Simulation summary

r2SCAN, of the electrons alone, at long wavelengths gives NaBiSe2 (space group R-3m, rhombohedral) a birefringence of 0.856 and a refractive index of 3.032.
r2SCANh, of the electrons alone, at long wavelengths gives Hf2(CN2)F6 (space group Cmmm, orthorhombic) a birefringence of 0.404 and a refractive index of 1.568.
HSE06, of the electrons alone, at long wavelengths predicts that chalcopyrite CuBSe2 has a birefringence of 0.034 and a refractive index of 2.776.
r2SCAN, of the electrons alone, at long wavelengths gives InSb2S4Cl (space group C2/m, monoclinic) a birefringence of 0.750 and a refractive index of 2.924.
r2SCANh, of the electrons alone, at long wavelengths gives triclinic WO3 (space group P-1, triclinic) a birefringence of 0.257 and a refractive index of 2.215. When WO3 (P21/c) is measured, the size of the birefringence is 0.42 (single crystal, 298 K, maximum birefringence, modified Chaulnes method) and the refractive index is 2.3.
r2SCANh, of the electrons alone, at long wavelengths gives Pb3Mo2O9 (space group R-3m, rhombohedral) a birefringence of 0.169 and a refractive index of 2.612.
r2SCAN+U, of the electrons alone, at long wavelengths gives brannerite-type MgV2O6 a birefringence of 0.370 and a refractive index of 2.164.
r2SCAN, of the electrons alone, at long wavelengths gives HfTiSnO6 (space group Pna21, orthorhombic) a birefringence of 0.079 and a refractive index of 2.223.